Q: What does r2SCAN+rVV10 give for a free-standing (101) slab of tetragonal (P42/nmc) ZrO$_2$ with 6 cation layers (indexed on a 3.6 × 3.6 × 5.2 Å cell, bare, doped with 1 Nb for Zr and 1 N for O per 45 Å² cell, dopants in the outermost cation layer) (remark: not checked against measurements)?
A: The mean Nb ECoN is 4.2, the average Nb bond length is 1.934 Å, the mean Nb Bader charge is 2.69 e, the mean cation coordination number of N is 4, the average N bond length is 2.170 Å and the mean N Bader charge is -1.60 e.